2 F at a regular Si–Si bond near the interface of SiO2 on Si0.75Ge0.25(001) held at the Si lattice constant by strain, distance from interface 1 into the Si0.75Ge0.25: 1.5 Å
functional: r2SCAN
remark: one site in one model; shallow levels aren't counted; includes a wider rearrangement of the stack; its depth differs with its charge
stable charge state for EF from EV to EC in Si0.75Ge0.25: 0.00 e